DFT results

When CuPt-ordered GaAlAs2 (R3m) (-1.5% biaxial strain in the (0001) plane) is calculated with PBEsol on HSE06 bands + spin-orbit coupling, the electron mobility at 300 K (mean over directions) is 420.2 cm²/(V s), the electron mobility at 300 K (in the strained plane, on average) is 331.8 cm²/(V s), the electron mobility at 300 K (normal to the strained plane) is 597.0 cm²/(V s), the hole mobility at 300 K (mean over directions) is 476.6 cm²/(V s), the hole mobility at 300 K (in the strained plane, on average) is 636.7 cm²/(V s) and the hole mobility at 300 K (normal to the strained plane) is 156.3 cm²/(V s).
We ran r2SCAN on tetragonal ordered In<sub>0.25</sub>Ga<sub>0.5</sub>Al<sub>0.25</sub> (P4/mmm, tetragonal) (remark: without LO-TO splitting) and found that its highest zone-center phonon frequency is 193 cm-1.